## interstitial N near the interface of SiO2 on Si3N4, 1.1 Å into the amorphous SiO2 from interface 2, bonded to 1 N + 1 Si at charge +1, bonded to 3 Si at charge -3
TASK results
remark: one site in one model; a metastable level in HSE06; includes a wider rearrangement of the stack; the defect moves or rebonds away from this site; not converged with the cell's size; an unsure charge correction; the same calculation in HSE06 missed its lab check
-2/-3 trap level above the valence band edge of amorphous Si₃N₄: 1.70 eV